Computed values

the bands' velocities (r2SCAN, with PBEsol's spin-orbit correction) predicts that Hf2Ga in I4/mcm has a r2SCAN plasma energy including any spin-orbit correction of 4.09 eV.
the bands' velocities (r2SCAN, with PBEsol's spin-orbit correction) gives Zr4Os in I4/m a r2SCAN plasma energy including any spin-orbit correction of 4.03 eV.
the bands' velocities (r2SCAN, with PBEsol's spin-orbit correction) predicts that CaHf3N4 in Pm-3m (spin-orbit: if heavy) has a r2SCAN plasma energy including any spin-orbit correction of 6.48 eV.
the bands' velocities (r2SCAN, with PBEsol's spin-orbit correction) gives BiSc3Te2 in R-3m (spin-orbit: if heavy) a r2SCAN plasma energy including any spin-orbit correction of 2.87 eV.
the bands' velocities (r2SCAN, with PBEsol's spin-orbit correction) predicts that rock-salt GaTe in Fm-3m has a r2SCAN plasma energy including any spin-orbit correction of 7.58 eV.
the bands' velocities (r2SCAN, with PBEsol's spin-orbit correction) gives ScTaC in R-3m (spin-orbit: if heavy) a r2SCAN plasma energy including any spin-orbit correction of 3.34 eV.
the bands' velocities (r2SCAN, with PBEsol's spin-orbit correction) predicts that HfTi3N4 in Pm-3m has a r2SCAN plasma energy including any spin-orbit correction of 7.61 eV.
the bands' velocities (r2SCAN, with PBEsol's spin-orbit correction) predicts that Cu4Au5 in I4/mmm has a r2SCAN plasma energy including any spin-orbit correction of 6.58 eV.
the bands' velocities (r2SCAN, with PBEsol's spin-orbit correction) gives AlHf3N2 in P63/mmc a r2SCAN plasma energy including any spin-orbit correction of 2.76 eV.
the bands' velocities (r2SCAN, with PBEsol's spin-orbit correction) predicts that Sc2TaB6 in P6/mmm has a r2SCAN plasma energy including any spin-orbit correction of 5.04 eV.
the bands' velocities (r2SCAN, with PBEsol's spin-orbit correction) predicts that Ta3W2Mo4 in P-3m1 has a r2SCAN plasma energy including any spin-orbit correction of 6.22 eV.
the bands' velocities (r2SCAN, with PBEsol's spin-orbit correction) predicts that W2CuAl5 in P4/mmm has a r2SCAN plasma energy including any spin-orbit correction of 1.94 eV.
the bands' velocities (r2SCAN, with PBEsol's spin-orbit correction) predicts that HfCd in P4/nmm has a r2SCAN plasma energy including any spin-orbit correction of 4.56 eV.
the bands' velocities (r2SCAN, with PBEsol's spin-orbit correction) predicts that Th2C2As in C2/c has a r2SCAN plasma energy including any spin-orbit correction of 2.90 eV.